tetragonal hafnium(IV) silicate (HfSiO4) [I41/amd], silicon-yttrium pair (Si(Hf)–Y(Hf)), charge -2, spin 1/2, about C1 symmetry, nucleus: O with 1 Si at 1.60 Å and 1 Hf at 2.13 Å, 2.48 Å from the atom with the most spin by DFT-HSE06 -> atomic p spin population ρp (PAW sphere) 0.031 electrons
monoclinic zirconium(IV) oxide [P21/c], selenium substituting for oxygen, charge +1, spin 1/2, on the O site with 3 Zr at a mean 2.09 Å, about C1 symmetry, nucleus: O with 3 Zr at 2.09 to 2.18 Å, 3.04 Å from the atom with the most spin by DFT-HSE06 (remark: this charge is never the stable one) -> atomic p spin population ρp (PAW sphere) 0.018 electrons
c-boron nitride, carbon-hydrogen pair (C(N)–H(i)), charge -1, spin 1/2, about Cs symmetry, nucleus: N with 4 B at 1.54 to 1.58 Å, 3.65 Å from the atom with the most spin by DFT-HSE06 (remark: this charge is never the stable one) -> atomic p spin population ρp (PAW sphere) 0.008 electrons
alpha-aluminum(III) oxide, magnesium-zinc pair (Mg(Al)–Zn(Al)), charge -1, spin 1/2, about C1 symmetry, nucleus: O with 3 Al at 1.82 to 1.92 Å and 1 Zn at 1.95 Å, 2.66 Å from the atom with the most spin by DFT-HSE06 (remark: HSE06, which gave the structure, may spread the hole too far) -> atomic p spin population ρp (PAW sphere) 0.036 electrons
HfZrO4 [Pc], Co on Hf's site, polar orthorhombic phase, Hf and Zr in alternate (001) planes, charge +1, spin 1, about C1 symmetry, nucleus: O with 2 Hf at 2.01 to 2.23 Å and 1 Zr at 2.16 Å, 4.01 Å from the atom with the most spin by DFT-HSE06 (remark: a lower, rearranged state exists; the ground state is unsure) -> atomic p spin population ρp (PAW sphere) 0.035 electrons
2H-aluminium nitride, germanium-vacancy pair (Ge(Al)–v(N)), charge +1, spin 1/2, about Cs symmetry, nucleus: N with 3 Al at 1.89 to 1.91 Å and 1 Ge at 1.93 Å, 1.93 Å from the atom with the most spin by DFT-HSE06 -> atomic p spin population ρp (PAW sphere) 0.037 electrons
monoclinic hafnium(IV) oxide [P21/c], tungsten-vacancy pair (W(Hf)–v(O)), charge +2, spin 1, on the O site with 3 Hf at a mean 2.08 Å, about C1 symmetry, nucleus: O with 1 W at 2.17 Å and 3 Hf at 2.17 to 2.23 Å, 2.17 Å from the atom with the most spin by DFT-HSE06 -> atomic p spin population ρp (PAW sphere) 0.014 electrons
B4 zinc monoxide, iridium substituting for zinc, charge +1, spin 1, about Cs symmetry, nucleus: O with 3 Zn at 1.96 to 1.99 Å and 1 Ir at 2.14 Å, 2.14 Å from the atom with the most spin by DFT-HSE06 -> atomic p spin population ρp (PAW sphere) 0.147 electrons